Simulation summary

Q: What does PBEsol on HSE06 geometries give for the O_i–Be_Si center in 4H-CSi (space group P63mc) (4H polytype, charge -1, spin 1/2, on the quasi-cubic site of Si, about Cs symmetry, nucleus: C with 4 Si at 1.86 to 1.90 Å, 2.83 Å from the atom with the most spin, mean of 2 alike)?
A: The isotropic ¹³C hyperfine coupling a is 16.6 MHz, the axial ¹³C hyperfine coupling b (A∥ = a + 2b) is 3.11 MHz and the net spin on the atom (in its Voronoi cell) is 0.030 electrons.

Q: What does PBEsol on HSE06 geometries give for the O_C–Mg_C center in diamond (C) (charge 0, spin 1, about Cs symmetry, nucleus: C with 4 C at 1.53 to 1.55 Å, 6.61 Å from the atom with the most spin) (remark: the ground state is unsure)?
A: The isotropic ¹³C hyperfine coupling a is 10.0 MHz, the axial ¹³C hyperfine coupling b (A∥ = a + 2b) is 1.91 MHz and the net spin on the atom (in its Voronoi cell) is 0.029 electrons.